Calculated properties

WTaP2I2 (space group P-6m2) by LDA → density of states within about 0.2 eV of the Fermi energy 0.832 states/eV per atom
AuSbPI (space group Pmc21, #26), under 1 GPa by PBE+D3(BJ) → density of states within about 0.2 eV of the Fermi energy 0.492 states/eV per atom
AgPb (space group Pm-3m, #221) by GGA-PBEsol → density of states within about 0.2 eV of the Fermi energy 0.339 states/eV per atom, average band velocity magnitude at EF 11.58 10⁵ m/s
InH2F (space group P4/mmm, #123), -1% isotropic strain within the (001) plane by rSCAN → density of states within about 0.2 eV of the Fermi energy 0.057 states/eV per atom
cadmium tin diphosphide (CdSnP2) (space group P3m1, #156), uniaxial strain ε = +1.5% along [11-20] by WC → density of states within about 0.2 eV of the Fermi energy 0.166 states/eV per atom, average band velocity magnitude at EF 2.890 10⁵ m/s
MnFeCo2Ni4 (space group Pmm2, #25), +3.6% [001] uniaxial strain, lateral dimensions fixed by GGA-PBEsol → density of states within about 0.2 eV of the Fermi energy 0.956 states/eV per atom, spin polarization near EF -24.31 %, highest spin moment of any atom 3.050 μB, energy difference ΔE with respect to the unstrained lattice 11.14 meV/atom, applied uniaxial stress (σ > 0 for tension) 9.291 GPa
D03 Ni3Sn by LAK → density of states within about 0.2 eV of the Fermi energy 0.664 states/eV per atom, average band velocity magnitude at EF 4.939 10⁵ m/s
Lu2AgGa (space group P4/mmm, #123), under 6 GPa by GGA-PBEsol → density of states within about 0.2 eV of the Fermi energy 0.512 states/eV per atom
BaSnPb2O6 (space group P4/mmm, #123), at the lattice parameters of BaSnZr2O6 by GGA-PBEsol (remark: doubtful) → density of states within about 0.2 eV of the Fermi energy 0.069 states/eV per atom
Sc2RuBiO6 (space group R3, #146), (0001) biaxial strain, ε∥ = +1.5%, ε⊥ = 0 by GGA-PBEsol → density of states within about 0.2 eV of the Fermi energy 0.505 states/eV per atom, spin polarization near EF -98.30 %, highest spin moment of any atom 0.815 μB
MnPtNi6 (space group P4/mmm) by r²SCAN → density of states within about 0.2 eV of the Fermi energy 1.022 states/eV per atom, spin polarization near EF -69.07 %, highest spin moment of any atom 3.700 μB
BaCrSb2 (space group I4/mmm, #139) by GGA-PBE → density of states within about 0.2 eV of the Fermi energy 0.730 states/eV per atom, highest spin moment of any atom 3.867 μB
half-Heusler MgCuSb (space group F-43m, #216), -0.75% isotropic strain within the (001) plane by GGA-PBEsol → density of states within about 0.2 eV of the Fermi energy 0.142 states/eV per atom, energy difference ΔE with respect to the unstrained lattice 0.950 meV/atom, mean in-plane stress σ∥ (positive = tensile) -0.981 GPa
TaGaP (space group P-62m), +1% uniaxial strain along [0001] by GGA-PBE → density of states within about 0.2 eV of the Fermi energy 0.476 states/eV per atom, energy difference ΔE with respect to the unstrained lattice 0.553 meV/atom, applied uniaxial stress (σ > 0 for tension) 1.134 GPa
BaSnNb2O6 (space group P4/mmm, #123), (001) biaxial strain, ε∥ = -3%, ε⊥ = 0 by GGA-PBE → density of states within about 0.2 eV of the Fermi energy 0.288 states/eV per atom
Au (space group Im-3m) by SCAN → density of states within about 0.2 eV of the Fermi energy 0.273 states/eV per atom, average band velocity magnitude at EF 14.64 10⁵ m/s, second-order elastic constant C11 164.9 GPa, second-order elastic constant C12 169.9 GPa, second-order elastic constant C44 60.00 GPa
MoNbS4 (space group P-6m2, #187), +2.4% isotropic strain within the (0001) plane by LDA → density of states within about 0.2 eV of the Fermi energy 0.450 states/eV per atom, energy difference ΔE with respect to the unstrained lattice 16.12 meV/atom, mean in-plane stress σ∥ (positive = tensile) 6.054 GPa
WReSSe3 (space group P3m1, #156) by PBE+D3(BJ) → density of states within about 0.2 eV of the Fermi energy 0.578 states/eV per atom, spin polarization near EF 9.70 %, highest spin moment of any atom 0.219 μB
layered perovskite Sr2MoO4 by GGA-PBEsol → density of states within about 0.2 eV of the Fermi energy 0.354 states/eV per atom
PtCoO2 (space group R-3m), +1% uniaxial strain along [0001] by GGA-PBE (remark: doubtful) → density of states within about 0.2 eV of the Fermi energy 0.182 states/eV per atom
Y2C2IBr, sheet by GGA-PBE → density of states within about 0.2 eV of the Fermi energy 0.309 states/eV per atom
PbAlAsSe (space group P4/mmm, #123) by LDA → density of states within about 0.2 eV of the Fermi energy 0.242 states/eV per atom, average band velocity magnitude at EF 9.741 10⁵ m/s
TaCuBr2F (space group Pmmm) by AM05+U (remark: doubtful: a missing or small moment may come from starting with too little spin, or none) → density of states within about 0.2 eV of the Fermi energy 0.538 states/eV per atom
CsCl-type rhodium aluminide by GGA-PBEsol → density of states within about 0.2 eV of the Fermi energy 0.268 states/eV per atom, average band velocity magnitude at EF 5.149 10⁵ m/s, G_Hill 95.88 GPa, isotropic Young's modulus in the Voigt–Reuss–Hill (VRH) scheme 249.4 GPa, second-order elastic constant C11 305.0 GPa, second-order elastic constant C12 160.3 GPa
CaHfRu4Ge4 (space group C2/m, #12), sheared by +1.2% between the [001] and [010] axes by MS2 → density of states within about 0.2 eV of the Fermi energy 0.490 states/eV per atom
NaNiO2 (space group P21/c), +3% biaxial strain in the (001) plane by GGA-PBEsol (remark: doubtful) → density of states within about 0.2 eV of the Fermi energy 0.166 states/eV per atom, spin polarization near EF 89.62 %
LiBiPb2O6 (space group P4/mmm, #123) by GGA-PBEsol (remark: doubtful) → density of states within about 0.2 eV of the Fermi energy 0.093 states/eV per atom
FeCoPd (space group P3m1) by WC → density of states within about 0.2 eV of the Fermi energy 1.184 states/eV per atom, average band velocity magnitude at EF 2.464 10⁵ m/s, spin polarization near EF -72.43 %, highest spin moment of any atom 2.807 μB
AgCu2Al2 (space group R3m) by WC → density of states within about 0.2 eV of the Fermi energy 0.308 states/eV per atom
copper(I) gallium oxide (CuGaO2) (space group R3m, #160), (10-10) biaxial strain, ε∥ = +2.4%, ε⊥ = 0 by PBE+D3(BJ) → density of states within about 0.2 eV of the Fermi energy 0.350 states/eV per atom, average band velocity magnitude at EF 1.819 10⁵ m/s
Mn2AlSb (space group P21, #4), +1.6% isotropic strain within the (100) plane by GGA-PBEsol → density of states within about 0.2 eV of the Fermi energy 0.557 states/eV per atom, spin polarization near EF -35.67 %, highest spin moment of any atom 2.399 μB
In2GaSeS3 (space group P3m1, #156) by GGA-PBE → density of states within about 0.2 eV of the Fermi energy 0.426 states/eV per atom